First-principles data

PBEsol gives ZnPd2In (space group Fm-3m) a lowest Γ-point phonon frequency excluding acoustic modes (imaginary reported as negative) of 116.0 cm⁻¹.
evGW0@r2SCAN predicts that Ba2LaTaO6 (space group C2/m) (-3% biaxial strain in the (001) plane) has a calculated direct gap E_g,dir of 5.495 eV.
AM05 predicts that HfTiSnO6 (space group P312) has a volume per atom of 11.4 A^3/atom.
PBEsol gives RbKLi2Se2 (space group P4mm) (biaxial ε_∥ = +1.5%, (110) plane) a low-frequency dielectric constant of 9.0.
SevenNet-0+D3(BJ) (machine-learned potential) predicts that TiAs2O6Cl2 (space group P-3) (remark: without LO-TO splitting) has a highest-frequency Γ mode without LO–TO splitting of 865 cm⁻¹.
PBEsol gives ordered Nb0.125Ta0.875 (space group P4/mmm) a lowest Γ-point phonon frequency excluding acoustic modes (imaginary reported as negative) of 94.75 cm⁻¹.
PET-OMat-S (machine-learned potential) gives MoRu2Ni2 (space group I4mm) a c44 of 157.2 GPa, a Poisson's ratio ν_H in the Hill approximation of 0.324, a polycrystalline longitudinal elastic wave velocity v_l of 5.842 km s⁻¹, a transverse wave speed c_T in a polycrystalline solid of 2.982 km s⁻¹ and a θ_D from elastic constants of 422.6 K.
PBEsol predicts that Ti4Al (space group I4/m) (remark: doubtful) has a ρ(300 K) of 115.1 μΩ-cm.